Computed values

With ωB97M-V/SMD//B3LYP-D4, we obtain for the Hf(OH)₃-OHf(OH)₃ cluster model of HfO₂ at the fourth transition state of its aqueous Hf-O bond cleavage by H₃PO₄ (1 further explicit water, etchant at 1 mol/L, a path on which the metal first binds the new group; at this point: Hf-O breaks) a Wiberg index of the scissile Hf–O bond to the leaving group of 0.07, an IAO partial charge of the central Hf of 1.82 e and a partial charge on the leaving oxygen from intrinsic atomic orbital analysis of -0.82 e.
Calculations on acidic Ti–N hydrolysis of TiF₃-NH₂ (oxidized Ti nitride surface cluster) with H₃O⁺(aq) (3 further explicit waters, etchant at 1 mol/L, hydrolysis) with r²SCAN-D4/SMD//B3LYP-D4 (remark: this method missed its lab check; the metal has fewer neighbors than in many solids, so may react far more easily than its film; the metal may hold too few waters; ωB97M-V's barriers on metals are below measured ones) yield a Gibbs free energy of activation ΔG‡ at 25 °C for the greatest climb from the reactants or any previously reached minimum of 64.3 kJ mol⁻¹ and a log10(k_Eyring/s⁻¹) per bond at 25 °C with 1 mol/L etchant of 1.5.
Calculations on a F-on-O substitution paired with a Zr-on-La substitution in A-lanthana (charge +1, spin 1/2, on the O site with 6 La at a mean 2.73 Å, about C1 symmetry, nucleus: Zr with 5 O at 2.06 to 2.16 Å, part of the defect and with the most spin) with DD-PBE0 on HSE06 geometries (remark: hardly checked against measurements for such a metal; much of the isotropic part may be the PAW potential's error; the isotropic part is numerically unsure by about 3 MHz; the orbital term is left out, and may be large; the isotropic part lacks core polarization) yield an a_iso(⁹¹Zr) of -50.8 MHz.
With hybrid DFT (HSE06), we obtain for vacant N site near the junction of Si₂N₂O with the (001) surface of Si (0.4 Å into the amorphous Si2N2O from interface 1, at a site bonded to 3 Si) (remark: one site in one model; one charge is only metastable; this method missed its lab check) a defect level (+1/-1) above EV of a-Si₂N₂O of 2.88 eV and a thermodynamic transition level (+1/-1), energy below the conduction band minimum of amorphous Si₂N₂O of 2.13 eV.
With optB86b-vdW, we obtain for a bilayer of H-WSeTe (Se-W-Te from the bottom) in AbA BaB stacking (sites lettered from the bottom, anions in capitals) (remark: not checked against measurements) a VB edge position relative to E_vac on the upper side of -4.205 eV and a CBM vs. vacuum (top surface) of -3.360 eV.
With DD-RSH-CAM, we obtain for a Ce-on-Hf substitution in ordered Hf₀.₅Zr₀.₅O₂ in P2₁ (an ordered alloy) (remark: less sure for a partly filled d or f shell; not checked against measurements) an ε(0/-) − Ev of 4.21 eV and an Ec − ε(0/-) of 2.51 eV.
With binary-encounter-Bethe (BEB) theory on G0W0 levels//ωB97X-D3(BJ), we obtain for gaseous [MgF2]2 (name: magnesium difluoride dimer) (remark: not checked against measurements) an electron-impact ionization rate constant (Maxwellian EEDF, Te = 2 eV) of 4.2e-17 m³/s, an electron-impact ionization rate constant (Maxwellian EEDF, Te = 3 eV) of 6e-16 m³/s, an electron-impact ionization rate constant (Maxwellian EEDF, Te = 5 eV) of 6e-15 m³/s and an electron-impact ionization rate constant (Maxwellian EEDF, Te = 10 eV) of 4.2e-14 m³/s.
Calculations on Si-site Re impurity at the 90-degree Shockley partial dislocation in Si (silicon) in Fd3̄m (Burgers vector 1/6⟨112⟩, line along ⟨110⟩, glide plane (111), core structure: glide set, with the double-period reconstruction, one defect per 15.4 Å of line) with DFT (r2SCAN) yield a distance between rhenium and its closest atom in the bulk, charge -1 of 2.34 angstrom and a Löwdin atomic charge on Re in the bulk (q = -1) of 0.06 e.
With r²SCAN+rVV10, we obtain for a bilayer of BiTeCl (Te-Bi-Cl from the bottom) in AbC AcB stacking (sites lettered from the bottom, anions in capitals) an interlayer distance between facing atomic planes of 3.088 angstrom, a wavenumber of the rigid-layer shear mode of 12.3 cm-1 and an out-of-plane rigid-layer mode frequency of 22.7 cm-1.
With PBEsol on rescaled r²SCAN geometries, we obtain for one boron atom captured by a single vacancy in Hf (hafnium) in P6₃/mmc (vacancies in equilibrium, under 1 bar each of B2H6 and H2, if no compound forms) (remark: not checked against measurements; a site further from the vacancy may bind it more) a log₁₀ ceq (dissolved B atoms per host atom, T = 100 °C) of -19.4, a log₁₀ ceq (dissolved B atoms per host atom, T = 400 °C) of -8.1 and a log₁₀ ceq (dissolved B atoms per host atom, T = 800 °C) of -2.8.
With r²SCAN+rVV10//rev-vdW-DF2, we obtain for Al(CH3CH(CH2)CH3)2(dmap) adsorbed on Al-terminated Ni2Al3(10-11) (dmap: 1-dimethylamino-2-propoxide) (remark: the same calculation in rev-vdW-DF2 missed its lab check) an adsorption energy ΔE_ads (exothermic negative) of -2.06 eV and a formation energy relative to Al(s), CH₄(g), H₂O(g), NH₃(g) and H₂(g) of 7.14 eV.
Calculations on a Ti-site vacancy in rutile titania in P4₂/mnm (net spin 1 μB at charge -1 and 0 μB at charge -2, in a metastable form at charge -2) with DD-r²SCAN (remark: one charge is never the lowest (negative U); depends on the cell's size; such barriers missed their lab check, and real ones can be far lower) yield a classical activation energy for electron capture at charge -1, from the CC diagram of 0.02 eV and a Marcus barrier height for electron trapping at the defect with charge -1 of 0.01 eV.